Simulation summary

Li5Cu2Ni5O12 [C2] by PBE+U -> largest spin moment on one atom 1.740 μB
inverse Heusler AlCoMn$_2$ by GGA-PBE (remark: doubtful) -> largest spin moment on one atom 2.641 μB